{"compound": "clean monoclinic HfO2(001) surface", "system": "surface Hf atom (bonded to 5 O, and to As of the adsorbate; 0.9 Å below the adsorbate-free surface's top heavy atom) beside intact adsorbed AsH3, coverage 0.95 per nm²", "method": "r2SCAN+rVV10", "remark": "the surface is metastable, as it has a lower form", "minimum Hf–O bond length [Å]": 1.97, "maximum bond distance r_max(Hf–O) [Å]": 2.29, "Hf(surface)-As(adsorbate) bond distance [Å]": 2.95}